Calculated properties

MgSn3O4, sheet; PBEsol; electron affinity (EA): 2.7 eV